elementary step Mo(OH)Cl4* → MoOCl4* + H* on Si-terminated MoSi2(10-11) (hexagonal phase) | optB88-vdW//rev-vdW-DF2 (remark: the same calculation in rev-vdW-DF2 missed its lab check; the surface itself rearranges) | activation energy from the adsorbed reactant 0.95 eV